| Crystal | Symmetry | System | Theory | Density of states within about 0.2 eV of the Fermi level [states/eV per atom] |
|---|---|---|---|---|
| cubic Sc2Ir6B (111) surface | Fm-3m | 18.4 Å film | PBEsol | 0.672 |